Computed values

Formula; Symmetry; Functional; Remark; Mixing energy relative to YNbO₄ and ScNbO₄ in the I41/a structure [meV atom⁻¹]
YScNb2O8; I-4; LDA; doubtful: it includes the strain energy of another functional's geometry; 13.18